First-principles data

Within HSE12, rhombohedral CoSi [R-3m] is found to have a calculated band gap of 0.00 eV.

Within HSE06 hybrid DFT, the (110) surface of HgGeSe [Pmn21] (9.9 Å film) is found to have a calculated band gap of 0.69 eV.